| compound | functional | remark | result |
|---|---|---|---|
| a-Si$_{0.6}$Nb$_{0.4}$O$_{1.6}$N$_{0.4}$ on a GaN substrate | r2SCAN with hybrid band edges | a learned potential made the glass | VBO (barrier for holes from the semiconductor into the insulator) 0.530 eV |
| PtSr on a-HfO$_{2}$ | r2SCAN with HSE06 band edges | a learned potential made the glass; doubtful | p-type Schottky barrier 4.43 eV |